Computed values

FeMg6Ge2 [P-62m, No. 189], (11-20) in-plane biaxial strain of -1.5% by HSE03 → net moment 0.31 μB per atom
AgNiO2 [C2/c, No. 15] by AM05+SOC → net moment 0.20 μB per atom
Pt2Fe5Pd [Imm2, No. 44], at the lattice parameters of Mn2Fe5Pd by HISS → net moment 1.97 μB per atom
CoTiCl6 [R-3], on the lattice of MnTiCl6 by PBEsol → net moment 0.38 μB per atom
CrSCl [Pmmn], +1% biaxial strain in the (001) plane by TASK → net moment 1.00 μB per atom
Ru7Co [R-3m] by r2SCAN → net moment 0.55 μB per atom
Mn3Al2Sn [Cmmm] by PBEsol → net moment 1.14 μB per atom
MgTi3Cu4 [R-3m, No. 166] by r2SCAN → net moment 0.31 μB per atom
MoAgCl6 [R-3, No. 148] by HSE06 → net moment 0.12 μB per atom
rhombohedral V2O3, +3% [11-20] uniaxial strain by TM → net moment 0.80 μB per atom
CoPt2Cu2Al [Fmm2] by LDA → net moment 0.16 μB per atom
W2Fe3As [P6_3/mmc, No. 194], at the lattice parameters of W2Fe3P by GAM → net moment 1.10 μB per atom
Sr3MgFe2O9 [P-3m1, No. 164], (0001) in-plane biaxial strain of -4.5% by vdW-DF-C09 → net moment 0.00 μB per atom
Fe6CoNi [P-6m2, No. 187] by LDA → net moment 2.13 μB per atom
MgCrF5 [C2/c, No. 15] by HSEsol → net moment 0.43 μB per atom
W3MnSe8 [R-3m, No. 166] by rev-vdW-DF2 → net moment 0.13 μB per atom